According to HSE, a sheet of HfSTe has an electron affinity of 4.68 eV.
At the r2SCAN+D3(BJ) level, the (010) surface of InGa3AlSb5 (space group Cm) (6.6 Å film) shows an electron affinity of 4.55 eV.
According to BEEF-vdW, the (0 1 0) LiSrAs surface (space group Pnma, orthorhombic) (film thickness 4.5 Å) has an electron affinity of 2.81 eV.
At the HSE level, the (0 1 0) Sb2Se3 surface (space group P21/m, monoclinic) (film thickness 6.0 Å) shows an electron affinity of 4.63 eV. In experiments on Sb2Se3 (Pnma), the electron affinity is 4.15 eV.
According to GGA-PBEsol, the (100) surface of Li2CdSiS4 (space group I-4) (5.6 Å film) has an electron affinity of 2.97 eV.
At the HISS level, the (0 0 1) Ba2MgO3 surface (space group C2/c, monoclinic) (film thickness 6.2 Å) shows an electron affinity of 1.19 eV.
According to MGGAC, the (0 0 1) BeP2 surface (space group P41212, tetragonal) (film thickness 17.0 Å) has an electron affinity of 3.98 eV.
According to r2SCAN+D3(BJ), a sheet of H4Al2Si2O9 (space group P1) (1 layer) (remark: doubtful) has an electron affinity of 3.52 eV.